First-principles data

* AgAuBaSn2 (F222): HISS+SOC N(E) within ~0.4 eV of E_F 0.320 states/eV per atom